Fe2Mn2Ni (I4mm) / DFT (LDA) (remark: doubtful: it includes the strain energy of another functional's geometry) / ΔE_f: 0.51 eV atom⁻¹
STe2Zn3 (P-3m1) / MS-B86bl / ΔE_f: -0.17 eV atom⁻¹